Task: estimate the LAK on r2SCAN geometries result for an O atom (bonded to 1 In, 1 Ga and 1 Zn; 2.87 Å from the defect) at an O vacancy holding one H (charge +1; as H on metal; the missing O was bonded to 1 In and 2 Ga; nearest metals In at 2.0 Å, Ga at 2.7 Å, Ga at 2.9 Å, Zn at 3.2 Å and Zn at 3.3 Å) in low-density a-InGaZnO4 model with ρ = 4.75 g·cm⁻³ (remark: such values missed their lab check; a learned potential made the glass; includes a lasting rearrangement of the glass).
Answer: C_Q (e²qQ/h) of ¹⁷O 4.90 MHz